First-principles data

- CaNdNi4P4 (P4/mmm): DFT (r2SCAN) bulk modulus B 132 GPa
- LiVMoO6 (C2/m, No. 12): r2SCAN+rVV10 bulk modulus B 52 GPa
- BaPdGa6 (P4/mmm): r2SCAN+rVV10 bulk modulus B 72 GPa
- CsRbPt (P6_3/mmc, No. 194): r2SCAN+rVV10 bulk modulus B 21 GPa
- Pt6InAl (P4/mmm, No. 123): r2SCAN+rVV10 bulk modulus B 241 GPa
- Mg2MoB4 (R-3m, No. 166): DFT (LDA) bulk modulus B 155 GPa
- Li2Ir (P-3m1, No. 164): DFT (r2SCAN) bulk modulus B 75 GPa
- TaPd3Te (Amm2, No. 38): DFT (PBEsol) bulk modulus B 75 GPa